{"formula": "TiTaSi₂(112̄0)", "sg": "R3̄m, No. 166", "case": "3.6 Å thick layer", "xc": "r2SCAN", "remark": "doubtful: it includes the strain energy of another functional's geometry", "surface energy γ [J m-2]": 1.83}
{"formula": "RuPd2NiGe2", "sg": "P-4m2", "case": "(001) surface, 6.4 Å film", "xc": "r2SCAN", "remark": "doubtful: it includes the strain energy of another functional's geometry", "surface energy γ [J m-2]": 1.31}
{"formula": "Pt2Mo-type VNi₂(001)", "sg": "Immm, No. 71", "case": "7.5 Å thick layer", "xc": "MEAM (force field)", "surface energy γ [J m-2]": 2.44}
{"formula": "rutile vanadium dioxide(001)", "case": "5.7 Å thick layer", "xc": "PBE", "surface energy γ [J m-2]": 0.97}
{"formula": "LiNbS₃(112̄0)", "sg": "R3c, No. 161", "case": "6.3 Å thick layer", "xc": "PET-MAD-S 1.6 (machine-learned potential)", "surface energy γ [J m-2]": 0.32}
{"formula": "Ir₃Pt(001)", "sg": "Pmmn, No. 59", "case": "10.9 Å thick layer", "xc": "PBE", "remark": "doubtful: it includes the strain energy of another functional's geometry", "surface energy γ [J m-2]": 2.79}
{"formula": "Pt₂Pd₃(001)", "sg": "Immm, No. 71", "case": "13.9 Å thick layer", "xc": "EAM (force field)", "surface energy γ [J m-2]": 1.76}
{"formula": "Mo₂GeSi₃(010)", "sg": "Amm2, No. 38", "case": "6.8 Å thick layer", "xc": "PET-MAD-S 1.6 (machine-learned potential)", "surface energy γ [J m-2]": 2.01}